Calculated properties

* Ti$_3$Te$_4$, film, in (110) orientation,, ~7 Å thick, outermost Te replaced by S: DFT (r2SCAN) net magnetic moment 0.29 μB per atom
* MnBiSe$_3$ (010) (space group P2$_1$/m, #11), film thickness 5.5 Å: DFT (PBEsol) net magnetic moment 0.65 μB per atom
* Ir3Co, (100) film, about 8 Å thick, with Rh for the outermost Co: DFT (r2SCAN) net magnetic moment 0.34 μB per atom
* MnGeO3 (space group C2/c), (001) surface, 10.3 Å film: DFT (LDA) (remark: not the ground state) net magnetic moment 1.00 μB per atom
* Mn$_2$TaGe (space group Fm$\bar{3}$m, #225): DFT (LDA) net magnetic moment 0.24 μB per atom
* V$_3$NbAs$_4$Te$_4$ (space group C2, #5): DFT (r2SCAN) net magnetic moment 0.30 μB per atom
* Pb$_2$Co$_3$Ir$_3$Mn$_3$Si (space group Imm2, #44): DFT (r2SCAN) net magnetic moment 1.28 μB per atom
* USi (010) (space group Pnma, #62), film thickness 7.0 Å: DFT (PBEsol) net magnetic moment 0.48 μB per atom
* AlMn$_2$Mo, film, in (110) orientation,, ~8 Å thick, outermost Al replaced by Ga: DFT (r2SCAN) (remark: doubtful) net magnetic moment 1.16 μB per atom
* Fe3B4 (space group Immm), (010) surface, 7.4 Å film: hybrid DFT (HSE06) net magnetic moment 0.80 μB per atom
* UNa$_2$O$_3$ (010) (space group C2/m, #12), film thickness 5.1 Å: optB86b-vdW+U+SOC net magnetic moment 0.29 μB per atom
* oP10-CrB$_4$ (001), film thickness 4.2 Å: r2SCAN+rVV10 net magnetic moment 0.30 μB per atom
* Cu$_3$Ni$_2$ (space group C2/m, #12): DFT (PBEsol) net magnetic moment 0.06 μB per atom
* CuNi$_2$ (001) (space group C2/c, #15), film thickness 6.1 Å: r2SCAN+rVV10 net magnetic moment 0.46 μB per atom
* Co$_7$Mn$_3$ (space group P4/mmm, #123): DFT (PBEsol) (remark: not the ground state; doubtful) net magnetic moment 0.42 μB per atom
* MnPdAl2 (space group P4/mmm): DFT (r2SCAN) net magnetic moment 0.66 μB per atom
* Rh2Ni3 (space group Immm): HSE12s net magnetic moment 1.01 μB per atom
* NiPt$_6$Co$_2$ (010) (space group Fmmm, #69), film thickness 22.5 Å: DFT (r2SCAN) net magnetic moment 0.80 μB per atom
* Ni$_2$RhBa$_2$ (10$\bar{1}$0) (space group R$\bar{3}$m, #166), film thickness 3.7 Å: optB86b-vdW (remark: doubtful: a label or description may not fit the structure that was computed) net magnetic moment 0.08 μB per atom
* tetragonal NbGdO$_4$ (001), film thickness 8.3 Å: hybrid DFT (HSE06) net magnetic moment 1.17 μB per atom
* Ba2CaFeO6 (space group Fm-3m): DFT (r2SCAN) net magnetic moment 0.40 μB per atom
* rhombohedral cerium gallate (space group R-3c, no. 167): DFT (PBEsol) net magnetic moment 0.20 μB per atom
* VFeSb (space group P63/mmc): HISS (remark: doubtful) net magnetic moment 1.31 μB per atom
* FeRhS4 (space group P21/c), (010) surface, 11.0 Å film: r2SCAN+rVV10 net magnetic moment 0.17 μB per atom